amorphous In-Zn oxide (In:Zn = 1:5), Zn atom (bonded to 4 O; to 5 O without the defect; 3.88 Å from the defect) at interstitial H (charge -1; as a hydroxyl; nearest metals Zn at 2.3 Å, Zn at 2.3 Å, Zn at 2.6 Å, In at 2.6 Å and In at 2.6 Å) / r2SCAN (remark: not checked against measurements; a learned potential made the glass; metals trap two of the electrons, and in HSE06 such forms are almost never as stable as charge +1; without the cell's charged background, about 0.2 eV higher per unit of positive charge; with the core hole its sign may differ) / initial-state Zn 1s binding-energy shift (relative to its element's mean in the defect-free film): 0.49 eV / initial-state Zn 1s binding-energy shift (relative to the same atom without the defect): 0.20 eV
amorphous Ga-Zn oxide (Ga:Zn = 1:2), Zn atom (bonded to 4 O; 1.92 Å from the defect) at an O vacancy (charge +2; the missing O was bonded to 4 Zn; nearest metals Zn at 1.9 Å, Zn at 2.1 Å, Zn at 2.4 Å, Zn at 3.0 Å and Zn at 3.3 Å) / r2SCAN (remark: not checked against measurements; a learned potential made the glass; without the cell's charged background, about 0.2 eV higher per unit of positive charge; with the core hole its sign may differ) / initial-state Zn 1s binding-energy shift (relative to its element's mean in the defect-free film): 0.02 eV / initial-state Zn 1s binding-energy shift (relative to the same atom without the defect): 0.12 eV
amorphous ternary oxide containing gallium and zinc in a mole ratio of 1 to 1, Zn atom (bonded to 4 O; 2.22 Å from the defect) at interstitial H (charge -1; as a hydroxyl; nearest metals Zn at 2.2 Å, Zn at 2.4 Å, Ga at 2.5 Å, Ga at 3.0 Å and Ga at 3.0 Å) / r2SCAN (remark: not checked against measurements; a learned potential made the glass; metals trap two of the electrons; includes a lasting rearrangement of the glass; without the cell's charged background, about 0.2 eV higher per unit of positive charge; with the core hole its sign may differ) / initial-state Zn 1s binding-energy shift (relative to its element's mean in the defect-free film): 0.44 eV / initial-state Zn 1s binding-energy shift (relative to the same atom without the defect): 0.42 eV
amorphous 1:1:4 indium-gallium-zinc oxide, Zn atom (bonded to 4 O; to 3 O without the defect; 3.87 Å from the defect) at an O vacancy with one H 3.8 Å away (charge -1; as H on metal; the missing O was bonded to 1 In, 1 Ga and 2 Zn; the metals nearest to the vacant site are Zn at 1.6 Å, In at 1.6 Å, Zn at 2.1 Å, Zn at 2.4 Å and Ga at 2.9 Å) / r2SCAN (remark: not checked against measurements; a learned potential made the glass; it may ionize in a larger cell; metals trap two of the electrons, and in HSE06 such forms are almost never as stable as charge +1; without the cell's charged background, about 0.2 eV higher per unit of positive charge; with the core hole its sign may differ) / initial-state Zn 1s binding-energy shift (relative to its element's mean in the defect-free film): 0.31 eV / initial-state Zn 1s binding-energy shift (relative to the same atom without the defect): -0.39 eV